formula  space group  system  functional  remark  result
Ru$_3$Pt  P6$_3$/mmc, No. 194  palladium dopant on a ruthenium site ($\mathrm{Pd_{Ru}}$), 1 of 18 replaced  DFT-PBEsol  -  density of states within about 0.4 eV of the Fermi level 1.116 states/eV per atom
Sr$_2$Pt$_3$Zn$_4$In  C222, No. 21  aluminum dopant on a zinc site ($\mathrm{Al_{Zn}}$) (site 1 of 3), 1 of 12 replaced  DFT-r2SCAN  -  density of states within about 0.4 eV of the Fermi level 0.402 states/eV per atom
BaCaMgAu$_2$  I$\bar{4}$m2, No. 119  neutral barium monovacancy ($\mathrm{V_{Ba}}$), cell size N$_{atoms}$ = 25  r2SCAN+SOC  -  density of states within about 0.4 eV of the Fermi level 0.554 states/eV per atom
Rh  Fm-3m  V substituting for Rh, 3.7% V  DFT-HSE06  -  density of states within about 0.4 eV of the Fermi level 0.830 states/eV per atom
Nb4Pd3Pt9  Cm  -  DFT-PBEsol  -  density of states within about 0.4 eV of the Fermi level 0.579 states/eV per atom; energy of mixing from NbPt3 and NbPd3 in the Pmmn structure -14.29 meV/atom
Ba$_2$Zn$_4$In$_3$Sn  C222, No. 21  -  DFT-HSE06  -  density of states within about 0.4 eV of the Fermi level 0.346 states/eV per atom
P-Ti$_3$AlC  -  tantalum dopant on a titanium site ($\mathrm{Ta_{Ti}}$), 1 of 24 replaced  BEEF-vdW  -  density of states within about 0.4 eV of the Fermi level 0.733 states/eV per atom
Pd2In3  P-3m1  Sb substituting for In (11-fold site), 1 in 18  vdW-DF  doubtful  density of states within about 0.4 eV of the Fermi level 0.316 states/eV per atom
Fe3Ge  Pm-3m  Pd substituting for Ge, 1 in 8  DFT-HSE06  -  density of states within about 0.4 eV of the Fermi level 0.430 states/eV per atom; spin polarisation near the Fermi level -43.75 %; largest spin moment on one atom 3.135 μB
Ir$_7$Rh$_3$  P$\bar{1}$, No. 2  -  r2SCAN+SOC  -  density of states within about 0.4 eV of the Fermi level 1.022 states/eV per atom
ordered W$_{0.25}$Mo$_{0.75}$  Pm$\bar{3}$n, No. 223  neutral tungsten antisite on the molybdenum site ($\mathrm{W_{Mo}}$), cell size N$_{atoms}$ = 32  DFT-r2SCAN  -  density of states within about 0.4 eV of the Fermi level 0.543 states/eV per atom
Y$_8$CTe$_3$S$_3$  R$\bar{3}$m, No. 166  phosphorus dopant on a sulfur site ($\mathrm{P_{S}}$), 1 of 6 replaced  GAM  -  density of states within about 0.4 eV of the Fermi level 0.469 states/eV per atom
V$_2$MoIr  Fm$\bar{3}$m, No. 225  platinum dopant on an iridium site ($\mathrm{Pt_{Ir}}$), 1 of 8 replaced  OFR2  -  density of states within about 0.4 eV of the Fermi level 1.171 states/eV per atom
Ti$_6$PdIn  Pm$\bar{3}$, No. 200  -  DFT (LDA)  -  density of states within about 0.4 eV of the Fermi level 1.331 states/eV per atom
Ta2Mo2SSe6I  Pm  close pair  DFT-r2SCAN  doubtful: the average over energy may be far from the value at the Fermi level itself, and can even change the other way  density of states within about 0.4 eV of the Fermi level 0.350 states/eV per atom
Ta$_3$W$_4$Cr  P4/mmm, No. 123  vanadium dopant on a tungsten site (14-fold site), 1 of 16 replaced  optB86b-vdW  -  density of states within about 0.4 eV of the Fermi level 0.634 states/eV per atom